amorphous Si3N4 with 4.3 NH2 and 4.3 NH per nm², PH3 adsorbed, 1.16 nm² cell / r²SCAN+rVV10 (remark: one patch of a glass that a learned potential made; the slab has a lower form) / shortest P–N distance between the molecule and the surface (P in the molecule, N in the surface): 3.06 angstrom / net molecular charge in the adsorbed state (Bader partitioning): -0.01 e